Calculated properties

Q: What does harmonic transition-state theory on rev-vdW-DF2 give for the elementary step RuF4* → RuF3* + F* at the Al/Ru-terminated (110) surface of RuAl (remark: this method missed its lab check on barriers)?
A: The lg(k_fwd/s⁻¹) at 200 °C is 7.8, the lg(k_fwd/s⁻¹) at 300 °C is 8.7, the lg(k_fwd/s⁻¹) at 400 °C is 9.3 and the base-10 logarithm of the per-site reverse rate constant in s⁻¹ at 300 °C and unit coverages is 2.2.

Task: estimate the rev-vdW-DF2 result for CHCHCHCHCH* → CHCHCHCHC* + H* on Pt(111) (remark: this method missed its lab check).
Answer: forward activation barrier from the adsorbed reactant 0.53 eV

Task: estimate the DD-r2SCAN result for the Ca_Ga-P_N complex in GaN (net spin 0 μB at charge +3 and 1 μB at charge +2, in a metastable form at charge +3) (remark: it has rearranged away from the named sites; one charge is never the lowest (negative U); the same atoms are lower as another defect).
Answer: configuration-coordinate difference ΔQ between the q = +3 and q = +2 equilibrium geometries 2.04 amu^½ Å and maximum atomic displacement between charge states +3 and +2 0.12 angstrom

Q: What does rev-vdW-DF2 give for the band of the Si-O stretch of OH bonded to Si (mixed with the bend of OH bonded to Si; motion of the slab's own bonds; 5 modes per cell) at the reacting site before the step O-SiMe3* + AlMe3 → O-AlMe2* + SiMe4 (earlier: SiMe3(NMe2) binds at O-H and loses NMe2 as HNMe2) on α-cristobalite SiO2(101) with 4.9 single silanols per nm² (1.6 nm² cell) (remark: not checked against measurements)?
A: The surface-normal component of the infrared intensity per cell is 360 km/mol.

Q: What does r²SCAN give for Ta_Si at the 90° Shockley partial in Si [#227] (Burgers vector 1/6⟨112⟩, line along ⟨110⟩, glide plane (111), core structure: glide set, with the double-period reconstruction, one defect per 15.4 Å of line) (remark: not checked against measurements)?
A: The core-site defect level (+1/0) above bulk Ev is 0.13 eV, the core-site defect level (0/-1) above bulk Ev is 0.51 eV, the (+1/0) transition level above the bulk valence band maximum for the defect in bulk material is 0.15 eV and the (0/-1) transition level above the bulk valence band maximum for the defect in bulk material is 0.51 eV.

Task: estimate the DD-PBE0 on HSE06 geometries result for Os on Al's site in wurtzite AlN [P63mc] (charge -1, spin 1, about C3v symmetry, nucleus: Os with 4 N at 2.11 to 2.17 Å, part of the defect and with the most spin).
Answer: Voronoi spin population of the atom 1.331 electrons

Q: What does GGA-PBEsol give for Zn diffusion along the (11-24)[1-100] symmetric tilt grain boundary in hcp Ru (remark: the same calculation in r2SCAN missed its lab check)?
A: The migration barrier of the Zn_Ru–V_Ru complex in the [1-100] direction is 1.76 eV, the migration barrier of the Zn_Ru–V_Ru complex in the [22-4-3] direction is 1.81 eV, the migration activation energy Em of interstitial(cy) Zn parallel to [1-100] is 2.26 eV and the migration activation energy Em of interstitial(cy) Zn parallel to [22-4-3] is 1.92 eV.

Q: What does GGA-PBEsol give for the band of the C-C stretch of CH bonded to two C and Ru (mixed with the bend of CH bonded to two C and Ru; the higher in wavenumber of 2 such; 2 modes per cell) at the reacting site after the step RuCp2 → Ru(C5H5)* + C5H5* on bare Al(111) surface (1.1 nm² cell) (remark: the product may have lower forms)?
A: The avg. bond length (stretching bonds) is 1.432 angstrom.

Q: What does r2SCAN+rVV10//rev-vdW-DF2 give for Al(CH2CHCH2)(C2H5)* dissociation to Al(C2H5)* + CH2CHCH2* on NiAl(100)-Al (remark: this method puts whole depositions too far uphill)?
A: The reaction energy with each species adsorbed separately is -0.68 eV.

Task: estimate the DD-RSH-CAM result for a C_Hf center in HfSiO4 [#141].
Answer: (-2/-3) defect level above the top of the valence band 6.79 eV and (-2/-3) defect level below the bottom of the conduction band 2.10 eV

Task: estimate the r2SCAN ΔSCF on r2SCAN+rVV10 geometries result for a C atom (bonded to 3 H and Al; C-Al 1.98 Å) of intact adsorbed AlMe3 on bare (001) surface of monoclinic HfO2 (coverage 0.95 per nm²) (remark: not checked against measurements; the surface is metastable, as it has a lower form; at best metastable, as a reacted form is lower).
Answer: shift in C 1s binding energy from that of C bonded to 3 H and Al in gaseous trimethylaluminum (TMA) -0.91 eV, initial-state C 1s CLS (ref.: C bonded to 3 H and Al in gas-phase TMA, AlMe3) 0.32 eV and final-state (screening) contribution to the C 1s core-level shift relative to C bonded to 3 H and Al in gaseous AlMe3 -1.23 eV

Task: estimate the optB88-vdW//rev-vdW-DF2 result for adsorbed HCl on Al-terminated Ni2Al3(10-11) (remark: the same calculation in rev-vdW-DF2 missed its lab check on binding energies; some starts fell apart, so it may be short-lived).
Answer: ΔG of adsorption at 200 °C and a pressure of 10 Pa, harmonic adsorbate model 0.65 eV, ΔG of adsorption at 300 °C and a pressure of 10 Pa, harmonic adsorbate model 0.84 eV and ΔG of adsorption at 400 °C and a pressure of 10 Pa, harmonic adsorbate model 1.03 eV